| formula | symmetry | system | theory | remark | result |
|---|---|---|---|---|---|
| (101) D023 titanium trialuminide surface | I4/mmm | terminated by a half-occupied layer of Al over Al, Al, Al and Ti | r²SCAN | - | vacuum work function 4.4 eV |
| (20-1) Fe3(PO4)2·8H2O surface | C2/m | terminated by 2 H over 2 O, 2 H, 2 O and P, from the bulk band edges | r2SCAN+U+rVV10 | - | electron affinity (EA) 1.3 eV |
| S2Sr3Te | Immm | N-for-S substitution, in the growth that favours it most | r2SCAN+rVV10 with HSE06 band edges | - | ΔEf(q = +1) with the Fermi energy at the VBM 1.63 eV; ΔEf(q = 0) with the Fermi energy at the VBM 1.82 eV; ΔEf(q = -1) with the Fermi energy at the VBM 2.85 eV |
| AsMgPt5 | P4/mmm | neutral As vacancy defect, As-rich | r²SCAN | - | defect formation energy without geometry optimisation 3.73 eV; ΔM_net 0.0 μ_B |
| SrMg2V2O8 | I41cd | (110) surface, ending in half a plane of O over O (out of MgV2O4), MgV2O3 (out of MgV2O4), half a plane of O and O, from the bulk band edges | r²SCAN | - | ionization energy 9.0 eV |
| (10-11) Li3MnN3Sr surface | R-3 | terminated by Li over N, from the bulk band edges | HSE06 | - | electron affinity (EA) 0.1 eV |
| (101) dichromium carbide surface | Pnnm | terminated by Cr over C | r²SCAN | - | mean in-plane tensile surface stress 1.6 N/m |
| GeAs4Te7 | P-3m1 | (0001) surface, ending in Te over As, Te and As, from the bulk band edges | r2SCAN+rVV10 | - | electron affinity (EA) 4.4 eV |
| BaLaPd4Sn2 | P-6m2 | (10-11) surface, ending in Sn over Pd | r²SCAN | - | vacuum work function 3.8 eV |
| (01-12) Fe3Ge2V2 surface | R3m | terminated by Fe over 2 Ge | r²SCAN | - | vacuum work function 4.5 eV |
| (101) AlDy2Ni2 surface | Immm | terminated by a half-occupied layer of Ni over Dy | r²SCAN | - | mean in-plane tensile surface stress 0.8 N/m |
| m-zirconium oxide | - | Ga-for-Zr substitution adjacent to a Ti-for-Zr substitution | r²SCAN | the host may rearrange around Ga_Zr–Ti_Zr(+1) | (+/0) defect level above the top of the valence band -0.09 eV |